Computed values

| Crystal | Symmetry | System | Functional | Remark | DOS within ~0.4 eV of E_F [states/eV per atom] |
|---|---|---|---|---|---|
| Ti2MoNbO8 | C222, No. 21 | -4.5% biaxial strain in the (001) plane | LDA | doubtful: the average over energy may be far from the value at the Fermi level itself, and can even change the other way | 0.443 |